compound	space group	functional	bulk modulus [GPa]
K5AgO2Te	P4/mmm, #123	PET-MAD-S 1.6 (machine-learned potential)	24
Ti-Pt-Sn compound TiPt6Sn	P4/mmm, #123	PET-OMat-S (machine-learned potential)	209